With B3LYP-D4/C-PCM with 12 explicit outer waters, we obtain for aqueous [Sb(H2PO4)(OH)2(H2O)2] (roughly square pyramidal, singlet, ligand bound by 1 phosphoryl O, protonated at phosphoryl O ×2; ligand, in any protonation state: phosphate) a mean bond length from Sb to the ligand's phosphoryl O of 2.179 Å, a mean bond length from Sb to hydroxide of 2.048 Å, a mean bond length from Sb to water of 2.639 Å, a number of hydrogen bonds donated to the outer waters of 6 and a number of hydrogen bonds accepted from the outer waters of 6.